{"formula": "zinc-blende SiC", "case": "Hf on the C site (HfC)", "xc": "DD-RSH-CAM", "nearest-neighbour Hf–C distance, charge state +1 [Å]": 2.26, "Δr(Hf) from the lattice site, q = +1 [Å]": 1.16, "nearest-neighbour Hf–Si distance, charge state 0 [Å]": 2.34, "Δr(Hf) from the lattice site, q = 0 [Å]": 1.04}
{"formula": "bare Ir(111)", "case": "intact adsorbed CoCp2, coverage 0.98 per nm²", "xc": "r2SCAN on r2SCAN+rVV10 geometries", "remark": "partly dissociated, with a bond stretched by over 18%", "post-adsorption work function φ [eV]": 3.79}
{"formula": "gas-phase reaction Hf(MeCp)2(CH3)2 + Si(OH)(NH2)3 → Hf(OSi(NH2)3)(MeCp)(CH3)2 + MeCpH", "case": "second reactant: a molecular model of a silanol on nitride; surface modeled: silicon nitride; MeCpH: 1-methylcyclopentadiene", "xc": "r2SCAN-D4//ωB97X-D3(BJ)", "remark": "not checked against measurements; part of the path wasn't followed, so the barrier may be higher", "enthalpic barrier at 298 K from infinitely separated reactants along the singlet reaction path [kJ mol⁻¹]": 41.2}
{"formula": "an isolated pair of neutral Cl and Fe atoms", "case": "lowest electronic state found, classical scattering by the repulsive part of the potential, by centre-of-mass energy", "xc": "scalar-relativistic LDA", "remark": "not checked against measurements", "diffusion cross section at 100 eV [Å²]": 2.91, "diffusion cross section at 300 eV [Å²]": 1.77, "diffusion cross section at 1000 eV [Å²]": 0.921, "diffusion cross section at 3000 eV [Å²]": 0.433}
{"formula": "initially bare Ge(100), with buckled dimers (p(2×2)), after adsorbing 9.4 F per nm²", "case": "reaction HF(g) → F(surface) + 1/2 H2(g), 1.28 nm² cell", "xc": "rev-vdW-DF2//r2SCAN+rVV10", "remark": "r2SCAN+rVV10 missed its lab check on metals; a rebuilt layer, which a real surface needn't reach", "mean ΔE_rxn from zero up to this coverage [eV]": -0.66}
{"formula": "organosilicate glass (SiCOH) with one methyl group to three Si (modelled as Si30C10O55H30)", "case": "reaction Si-O + NH3 → Si-NH2 + H-O of one molecule with one Si-O bond, lowest found in a search over such bonds", "xc": "r2SCAN+rVV10", "remark": "this method missed its lab check on reaction energies; the glass is a bond-switching model", "energy change on reaction, starting from the free gas and the gas-free glass (negative when favoured) [eV]": -0.20}
{"formula": "alpha-quartz SiO₂", "case": "C–F complex (C_O–Fᵢ), charge +1", "xc": "r²SCAN", "Si Bader charge (one atom, 3.3 Å from the defect center) [e]": 3.23, "O Bader charge (one atom, 3.4 Å from the defect center) [e]": -1.61, "Si Bader charge (one atom, 3.6 Å from the defect center) [e]": 3.23}
{"formula": "adsorbed RuO₃ on Ru(0001) with preadsorbed N at 5.9 atoms/nm²", "case": "1.02 nm² cell", "xc": "RPBE//rev-vdW-DF2", "remark": "the same calculation in rev-vdW-DF2 missed its lab check on clean surfaces", "E_ad (negative = bound) [eV]": -2.16, "E_ads − E_ads(clean surface), positive if weaker [eV]": 1.40}
{"formula": "Ta", "sg": "Im3̄m, no. 229", "case": "freestanding 1.17 nm thick membrane with (110) surface orientation, made, 5 atomic layers, with 6.5 Cl atoms/nm² adsorbed in an ordered layer on the top face", "xc": "r²SCAN", "relaxed d_1,2 (top layer = 1) [Å]": 2.278, "relaxed d_2,3 (top layer = 1) [Å]": 2.326, "relaxed d_3,4 (top layer = 1) [Å]": 2.348}
{"formula": "clean cobalt (0001) surface", "case": "inhibitor layer of butanethiol (bound by BuSH → C4H9S* + ½ H2), 1.47 nm² cell", "xc": "r2SCAN+rVV10", "remark": "this method missed its lab check on layers' densities and losses", "ΔE_rxn per added molecule, 4.1 → 4.8 nm⁻² [eV]": -1.99, "ΔE_rxn per added molecule, 4.8 → 5.4 nm⁻² [eV]": -1.49, "ΔE_rxn per added molecule, 5.4 → 6.1 nm⁻² [eV]": -1.87, "ΔE_rxn per added molecule, 6.1 → 6.8 nm⁻² [eV]": 0.94}
{"formula": "amorphous Ga-Zn-O with Ga:Zn = 5:1", "case": "O atom (bonded to 2 Ga and 1 Zn; 3.46 Å from the defect) at interstitial H (charge -1; as a hydroxyl; nearest metals Ga at 2.4 Å, Ga at 2.4 Å, Zn at 2.9 Å, Ga at 2.9 Å and Ga at 3.3 Å)", "xc": "r²SCAN", "remark": "not checked against measurements; a learned potential made the glass; metals trap two of the electrons, and in HSE06 such forms are almost never as stable as charge +1; without the cell's charged background, about 0.2 eV higher per unit of positive charge; with the core hole its sign may differ", "initial-state contribution to the O 1s binding energy shift from the average over O atoms in the defect-free film [eV]": -0.58, "defect-induced initial-state shift in the O 1s binding energy of the same atom [eV]": -0.12}
{"formula": "m-HfO₂", "case": "Ti–O complex (Ti_Hf–Oᵢ), in its lowest form at each charge", "xc": "HSE06", "remark": "the supercell may bias an open shell's anisotropy; not checked against measurements", "ε(+1/0) − E_VBM at ΔV/V = -1.5% (hydrostatic) [eV]": 1.131, "ε(+1/0) − E_VBM at ΔV/V = +1.5% (hydrostatic) [eV]": 1.329, "thermodynamic transition level ε(+1/0) relative to the valence band maximum under -2% biaxial strain in the (001) plane [eV]": 1.260, "thermodynamic transition level ε(+1/0) relative to the valence band maximum under +2% biaxial strain in the (001) plane [eV]": 1.290, "Fermi level above E_V at which the stable charge state changes between +1 and 0, at -1% strain under uniaxial stress along [100] [eV]": 1.181, "Fermi level above E_V at which the stable charge state changes between +1 and 0, at +1% strain under uniaxial stress along [100] [eV]": 1.292}
{"formula": "gas-phase dissociative electron attachment e⁻ + AlMe(SiMe3) → Al(SiMe3)⁻ + CH3", "xc": "ωB97M-V//ωB97X-D3(BJ)", "remark": "not checked against measurements", "E_th (thermochemical, 0 K) [eV]": 1.67}
{"formula": "gaseous MoCp⁻", "case": "septet, anion of: (cyclopentadienyl)molybdenum", "xc": "ωB97X-D3(BJ)", "central atom–ligand distance d(Mo–C) [Å]": 2.558}
{"formula": "HF₂⁻-induced splitting of SiH₂(OH)-GeH₃ (SiGe model cluster) at its Si–Ge bond under aqueous conditions", "case": "3 further explicit waters, etchant at 1 mol/L, associative path", "xc": "DLPNO-CCSD(T)/CBS//B3LYP-D4 plus ωB97M-V/SMD solvation", "remark": "this method missed its lab check; the change with temperature is unreliable; ωB97M-V's barriers for Ge and SiGe are far above those from measured etch rates", "lg(k/s⁻¹) per bond from Eyring theory at 80 °C and c(etchant) = 1 mol/L": 2.6}
{"formula": "formation of the SiHBrI⁺/H⁻ ion pair in electron collisions with free SiH₂BrI molecules", "xc": "r2SCAN-D4//ωB97X-D3(BJ)", "remark": "not checked against measurements", "E_th (thermochemical, 0 K) [eV]": 10.45}